DFT results

RuRhAl2 in Fm-3m, no. 225, (1 1 0) face, 10.5 Å slab / r2SCAN (remark: doubtful) / density of states within about 0.2 eV of the Fermi energy 0.368 states/eV per atom
Sr2Rh3Sb4 in Fmmm, no. 69 / PBEsol / density of states within about 0.2 eV of the Fermi energy 0.522 states/eV per atom